{"compound": "Hg2Ba4AsP3", "space_group": "P1, No. 1", "system": "ordering with P1 symmetry, 44% of pairs unlike", "method": "hybrid DFT (HSE06)", "ΔH_f [eV atom⁻¹]": -0.96}
{"compound": "SnHf5N8", "space_group": "F-43m, No. 216", "method": "DFT (PBEsol)", "ΔH_f [eV atom⁻¹]": -1.41}
{"compound": "Mg2ZnHg9S6Te6", "space_group": "Cm", "method": "hybrid DFT (HSE06)", "remark": "doubtful: it includes the strain energy of another functional's geometry", "ΔH_f [eV atom⁻¹]": -0.41}
{"compound": "Pb3CdS2Se2", "space_group": "R3m", "method": "PET-OMAD-S (machine-learned potential)", "ΔH_f [eV atom⁻¹]": -0.52}
{"compound": "ordered GaP0.5Sb0.5", "space_group": "P3m1, No. 156", "method": "r2SCAN+SOC", "ΔH_f [eV atom⁻¹]": -0.28}
{"compound": "Pb4SSe2Te", "space_group": "Imma, No. 74", "system": "ordering with Imma symmetry, 46% of pairs unlike", "method": "LAK", "remark": "doubtful: it includes the strain energy of another functional's geometry", "ΔH_f [eV atom⁻¹]": -0.63}
{"compound": "W3VS4Se4", "space_group": "Imm2, No. 44", "method": "r2SCAN+SOC", "remark": "doubtful: it includes the strain energy of another functional's geometry", "ΔH_f [eV atom⁻¹]": -0.78}
{"compound": "Nb2CaLi2O7", "space_group": "I4/mmm, No. 139", "method": "DFT (r2SCAN)", "ΔH_f [eV atom⁻¹]": -2.95}
{"compound": "OsLiAs2O6", "space_group": "R3, No. 146", "method": "SevenNet-0 (machine-learned potential)", "ΔH_f [eV atom⁻¹]": -1.19}
{"compound": "WTiCSi", "space_group": "R3m", "method": "DFT (PBEsol)", "ΔH_f [eV atom⁻¹]": -0.42}
{"compound": "SnCo2Pt5", "space_group": "I4/mmm, No. 139", "method": "MACE-MPA-0 (machine-learned potential)", "ΔH_f [eV atom⁻¹]": -0.20}
{"compound": "Cd3Hg2SSe4", "space_group": "R3m, No. 160", "method": "DFT (PBEsol)", "ΔH_f [eV atom⁻¹]": -0.41}
{"compound": "Ni2PbBr6", "space_group": "P-31m, No. 162", "method": "rVV10", "ΔH_f [eV atom⁻¹]": -0.78}
{"compound": "In2GeS5", "space_group": "P1, No. 1", "method": "PBEsol+D3", "remark": "doubtful: it includes the strain energy of another functional's geometry", "ΔH_f [eV atom⁻¹]": -0.44}
{"compound": "AgCo4Ir", "space_group": "P3m1, No. 156", "method": "TPSS", "remark": "doubtful: it includes the strain energy of another functional's geometry", "ΔH_f [eV atom⁻¹]": 0.20}
{"compound": "ordered inverse spinel TiMg2O4", "observed": "TiMg2O4 (Fd-3m): formation enthalpy = -2163.3 kJ/mol (298 K)", "method": "DFT (r2SCAN)", "ΔH_f [eV atom⁻¹]": -3.22}
{"compound": "Mn2AlGaGe2", "space_group": "Imma", "system": "spins ferromagnetic", "method": "hybrid DFT (HSE06)", "remark": "doubtful: it includes the strain energy of another functional's geometry", "ΔH_f [eV atom⁻¹]": 0.06}
{"compound": "Hf4BP3", "space_group": "Pm-3m", "method": "vdW-DF3-opt1", "ΔH_f [eV atom⁻¹]": -1.10}
{"compound": "CrZr2HfN4", "space_group": "C2, No. 5", "method": "hybrid DFT (HSE06)", "remark": "doubtful: it includes the strain energy of another functional's geometry", "ΔH_f [eV atom⁻¹]": -1.50}
{"compound": "wurtzite HgSe", "space_group": "P63mc", "observed": "HgSe (cubic, F-43m): formation enthalpy = -59 kJ/mol", "method": "DFT (LDA)", "ΔH_f [eV atom⁻¹]": -0.17}
{"compound": "Sc3Au2Ag", "space_group": "P4/mmm", "method": "MACE-MPA-0 (machine-learned potential)", "ΔH_f [eV atom⁻¹]": -0.64}
{"compound": "NbRb3Te4", "space_group": "I-43m, No. 217", "method": "DFT (PBEsol)", "ΔH_f [eV atom⁻¹]": -0.72}
{"compound": "SnIrSSe3", "space_group": "Pm", "method": "optB86b-vdW", "ΔH_f [eV atom⁻¹]": -0.39}
{"compound": "ZnHg2CdS4", "space_group": "P1, No. 1", "method": "DFT (PBEsol)", "ΔH_f [eV atom⁻¹]": -0.43}
{"compound": "Co2CuSn4", "space_group": "C2/m", "method": "r2SCAN+rVV10", "remark": "doubtful: it includes the strain energy of another functional's geometry", "ΔH_f [eV atom⁻¹]": 0.30}
{"compound": "Hf4Si2CN", "space_group": "P-3m1, No. 164", "method": "SevenNet-0 (machine-learned potential)", "ΔH_f [eV atom⁻¹]": -1.03}
{"compound": "Cs4CuAuAs2", "space_group": "C2/m", "method": "PET-OMAD-S (machine-learned potential)", "ΔH_f [eV atom⁻¹]": -0.40}
{"compound": "GdLa6Se8", "space_group": "Fm-3m, No. 225", "method": "PET-OMat-S (machine-learned potential)", "ΔH_f [eV atom⁻¹]": -2.00}
{"compound": "AuAgLi2Sb4", "space_group": "P1, No. 1", "method": "PET-MAD-S 1.6 (machine-learned potential)", "ΔH_f [eV atom⁻¹]": -0.16}
{"compound": "Co2Ti5Ta", "space_group": "P-4m2, No. 115", "method": "hybrid DFT (HSE06)", "ΔH_f [eV atom⁻¹]": 0.10}
{"compound": "GaScYN3", "space_group": "Imm2, No. 44", "method": "DFT (PBEsol)", "ΔH_f [eV atom⁻¹]": -1.27}
{"compound": "PtNbTe4", "space_group": "P2/m, No. 10", "method": "r2SCAN+rVV10", "remark": "doubtful: it includes the strain energy of another functional's geometry", "ΔH_f [eV atom⁻¹]": -0.33}